{"formula": "interstitial-type O defect near the boundary of non-crystalline SiO2 on non-crystalline InGaZnO4", "case": "0.4 Å into the amorphous InGaZnO4 from interface 2, bonded to 1 O + 1 Si at charge +1, bonded to 1 Si + 1 Zn at charge -2", "xc": "HSE06 hybrid DFT", "remark": "one site in one model; a metastable level; the defect moves or rebonds away from this site; not converged with the cell's size; this method missed its lab check", "Et − Ev (-1/-2), a-InGaZnO4 [eV]": 1.42, "depth of the (-1/-2) defect level below the conduction band edge of amorphous InGaZnO4 [eV]": 1.21, "Et − Ev (-1/-2), a-SiO2 [eV]": 2.57, "depth of the (-1/-2) defect level below the conduction band edge of amorphous SiO2 [eV]": 4.90}